CoSc₂Sn₂ in C2/m
functional: r2SCAN meta-GGA
Sn 5p orbital occupancy per atom: 3.2
centre of gravity of the occupied Sn 5p states with respect to the Fermi energy: -2.90 eV

Ga₃ScZr in Cmcm
functional: r2SCAN meta-GGA
Ga 4p orbital occupancy per atom: 2.3
centre of gravity of the occupied Ga 4p states with respect to the Fermi energy: -3.27 eV